| crystal | functional | remark | atomic adsorption energy with respect to the isolated atom (negative means binding) [eV] |
|---|---|---|---|
| Ru monomer on the bare TiN(111) surface with Ti termination | r²SCAN+rVV10 | this method missed its lab check on metal adatoms; the slab's magnetism may be an artefact | -6.332 |
| a single W adatom on Ru(0001) with Al in a quarter of its top layer | RPBE | the same calculation in r2SCAN+rVV10 missed its lab check on metal adatoms; the added element's arrangement is assumed | -6.338 |